{"compound": "Ti8Nb2Rh", "space_group": "C2/m", "method": "r2SCAN", "shear modulus [GPa]": 43.3, "elastic modulus (E) [GPa]": 117, "Poisson's ratio ν": 0.35, "volumetric mass density [g cm⁻³]": 6.01, "B [GPa]": 129, "universal anisotropy": 0.27}
{"compound": "KHCO3", "space_group": "P21/c", "measured": "density = 2.168 g/cm³ (kalicinite, specific gravity, average of three measurements)", "method": "r²SCAN+rVV10", "shear modulus [GPa]": 11.7, "elastic modulus (E) [GPa]": 31.1, "Poisson's ratio ν": 0.33, "volumetric mass density [g cm⁻³]": 2.28, "B [GPa]": 26.7, "universal anisotropy": 3.2}
{"compound": "intermetallic La2Au6Ga", "space_group": "P-3m1", "method": "r2SCAN", "shear modulus [GPa]": 21.1, "elastic modulus (E) [GPa]": 59.1, "Poisson's ratio ν": 0.40, "volumetric mass density [g cm⁻³]": 13, "B [GPa]": 96.0, "universal anisotropy": 1.2}
{"compound": "lithium thallium gallium selenide (Li2TlGaSe4)", "space_group": "I-4", "method": "r²SCAN+rVV10", "shear modulus [GPa]": 15.5, "elastic modulus (E) [GPa]": 40.7, "Poisson's ratio ν": 0.32, "volumetric mass density [g cm⁻³]": 5.04, "B [GPa]": 36.5, "universal anisotropy": 1.0}
{"compound": "AuSbOS", "space_group": "P2_1", "method": "r2SCAN", "shear modulus [GPa]": 6.3, "elastic modulus (E) [GPa]": 16.6, "Poisson's ratio ν": 0.32, "volumetric mass density [g cm⁻³]": 6.34, "B [GPa]": 13.4, "universal anisotropy": 2.4}
{"compound": "intermetallic Ti3Co2Al3", "space_group": "P-62m", "method": "r2SCAN", "shear modulus [GPa]": 84.6, "elastic modulus (E) [GPa]": 211, "Poisson's ratio ν": 0.25, "volumetric mass density [g cm⁻³]": 4.86, "B [GPa]": 137, "universal anisotropy": 0.02}
{"compound": "scandium aluminum germanide (Sc4AlGe7)", "space_group": "I-4m2", "method": "r2SCAN", "shear modulus [GPa]": 61.0, "elastic modulus (E) [GPa]": 148, "Poisson's ratio ν": 0.21, "volumetric mass density [g cm⁻³]": 5.40, "B [GPa]": 83.0, "universal anisotropy": 0.37}
{"compound": "HfZr4O", "space_group": "C2/c", "method": "r2SCAN", "shear modulus [GPa]": 60.5, "elastic modulus (E) [GPa]": 156, "Poisson's ratio ν": 0.29, "volumetric mass density [g cm⁻³]": 7.85, "B [GPa]": 124, "universal anisotropy": 0.21}
{"compound": "La2MgSn", "space_group": "P4/mmm", "method": "r2SCAN", "shear modulus [GPa]": 24.2, "elastic modulus (E) [GPa]": 61.8, "Poisson's ratio ν": 0.27, "volumetric mass density [g cm⁻³]": 5.73, "B [GPa]": 44.8, "universal anisotropy": 2.5}
{"compound": "C13H22N2O", "space_group": "P-1", "method": "r²SCAN+rVV10", "shear modulus [GPa]": 7.2, "elastic modulus (E) [GPa]": 18.0, "Poisson's ratio ν": 0.25, "volumetric mass density [g cm⁻³]": 1.28, "B [GPa]": 11.4, "universal anisotropy": 1.4}
{"compound": "lanthanum rhodium platinum phosphide (LaRhPtP2)", "space_group": "P4/nmm", "method": "r2SCAN", "shear modulus [GPa]": 67.0, "elastic modulus (E) [GPa]": 176, "Poisson's ratio ν": 0.31, "volumetric mass density [g cm⁻³]": 9.44, "B [GPa]": 154, "universal anisotropy": 0.16}
{"compound": "barium iron oxide (Ba3FeO5)", "space_group": "Pnma", "method": "r²SCAN+U", "shear modulus [GPa]": 29.2, "elastic modulus (E) [GPa]": 76.3, "Poisson's ratio ν": 0.31, "volumetric mass density [g cm⁻³]": 5.76, "B [GPa]": 65.2, "universal anisotropy": 0.18}